| Crystal | Functional | d(Rh_ads–Si_surf), shortest [Å] | Shortest bond from adsorbate Rh to surface Rh [Å] | d(H_ads–Rh_surf), shortest [Å] | Longest Rh–P bond in the adsorbed species [Å] | Longest F–P bond in the adsorbed species [Å] | d_Rh–H of the adsorbed species [Å] |
|---|---|---|---|---|---|---|---|
| RhH(PF3)3 adsorbate on Si-terminated RhSi(011) with the MnP structure (lattice axes b < a < c) | rev-vdW-DF2 | 2.54 | 2.89 | 1.72 | 2.25 | 1.59 | 1.87 |